DFT results

crystal & space group & system & method & frequency at 50% cumulative lattice thermal conductivity [cm^-1] & frequency at 90% cumulative lattice thermal conductivity [cm^-1] \\
\hline
Sm(OH)$_{2}$Cl & Pnma & at 300 K & r²SCAN & 59 & 148 \\